Ca15Mg6Sb4As2S12 (C2/m) by HSE06 hybrid DFT -> computed band gap with spin-orbit coupling 1.28 eV
CeIn₅B₆O₁₈ (P3̄) by HSE06 hybrid DFT -> computed band gap with spin-orbit coupling 2.59 eV